Simulation summary

Q: What does rev-vdW-DF2 give for the surface reaction BHF$_{2}$_ads → BHF_ads + F_ads on single-crystal Ru(0001) (remark: this method missed its lab check; a reactant or product has no intact minimum)?
A: The reaction barrier measured from the adsorbed reactant is 0.68 eV and the transition-state energy relative to the gas-phase reactant is -0.29 eV.

Task: estimate the r²SCAN+rVV10//rev-vdW-DF2 result for the reaction Mo(CH2CHCH2)Cp(CO)2* → Mo(CH2CHCH)Cp(CO)2* + H* on Mo(110) precovered with 1.1 (Cp) per nm² (slab cell with a surface area of 1.75 nm²) (remark: the same calculation in rev-vdW-DF2 missed its lab check on clean surfaces' barriers; it may split as it lands).
Answer: reaction barrier measured from the adsorbed reactant 0.61 eV